First-principles data

We ran DFT-PBEsol on Mg4In5Ga [P-1] and found that its bulk modulus is 46 GPa.

We ran DFT-PBEsol on monoclinic magnesium cadmium mercury selenide Mg2CdHgSe4 [Cm] and found that its bulk modulus is 49 GPa.

We ran MACE-MPA-0 (machine-learned potential) on monoclinic Cu2ZnHg3B2Se8 [C2] and found that its bulk modulus is 59 GPa.

We ran DFT-PBEsol on orthorhombic Ti3Ru3Ni2Al2 intermetallic [Amm2] and found that its bulk modulus is 207 GPa.

We ran DFT-PBEsol on Sr2CoCuP2 [P-6m2] and found that its bulk modulus is 79 GPa.

When rhombohedral SrIrZnSn intermetallic [R3m] is calculated with MACE-MPA-0 (machine-learned potential), the bulk modulus is 57 GPa.

When triclinic Ir4P5N3 [P1] is calculated with SevenNet-l3i5 (machine-learned potential), the bulk modulus is 148 GPa.

When tetragonal lanthanum platinum germanide LaPtGe3 [I4mm] is calculated with SevenNet-l3i5 (machine-learned potential), the bulk modulus is 95 GPa.

When hexagonal Zr3NbC2N2 [P-6m2] is calculated with PET-OMat-S (machine-learned potential), the bulk modulus is 233 GPa.

When rhombohedral Be3ZnTeS3 [R3m] is calculated with PET-MAD-S 1.6 (machine-learned potential), the bulk modulus is 78 GPa.

We ran PET-OMat-S (machine-learned potential) on tetragonal Ca3Mg2Ag intermetallic [P4/mmm] and found that its bulk modulus is 26 GPa.

When tetragonal sodium indium bromide Na4InBr5 [I4/m] is calculated with SevenNet-l3i5 (machine-learned potential), the bulk modulus is 17 GPa.

When tetragonal silver phosphide Ag8P [I4/mmm] is calculated with PET-OMat-S (machine-learned potential), the bulk modulus is 87 GPa.

We ran PET-OMat-S (machine-learned potential) on tetragonal scandium nickel germanide ScNi2Ge3 [I4/mmm] and found that its bulk modulus is 114 GPa.

We ran DFT-PBEsol on Mg3RuRh2Sn3 [P-62m] and found that its bulk modulus is 115 GPa.

We ran DFT-HSE06 on tetragonal Ta2V intermetallic [P4/mmm] and found that its bulk modulus is 200 GPa.